Calculated properties

Cs2H2Te (C2/c); HSE06; formation energy -0.7 eV per atom
HfZr4C4N (I4/mmm); SevenNet-l3i5 (machine-learned potential); formation energy -1.1 eV per atom
Sc4BP2 (I4/mmm); HSE06 (remark: doubtful: it includes the strain energy of another functional's geometry); formation energy -0.9 eV per atom
Li2PbSi (F-43m); WC; formation energy 0.0 eV per atom